At the DFT (r2SCAN) level, an O atom (bonded to 2 In and 2 Zn; 2.23 Å from the defect) at an O vacancy (charge +2; the missing O was bonded to 2 In and 2 Zn; nearest metals In at 2.0 Å, Zn at 2.5 Å, In at 2.6 Å, Zn at 3.1 Å and Zn at 3.3 Å) in underdense amorphous InGaZnO4 of density 5.53 g/cm³ (remark: not checked against measurements; a learned potential made the glass; includes a lasting rearrangement of the glass; without the cell's charged background, about 0.2 eV higher per unit of positive charge; with the core hole its sign may differ) shows an initial-state O 1s core-level binding energy shift relative to the O average in the defect-free film of 0.08 eV and an initial-state O 1s core-level shift (CLS) from the same atom's binding energy in the pristine structure of 0.17 eV.